{"formula": "Pb2BiTaO6", "sg": "C2/m", "xc": "PBEsol", "minimum distance from Pb to its nearest neighbors [Å]": 2.488, "maximum first-shell Pb–neighbour separation r_max [Å]": 2.658}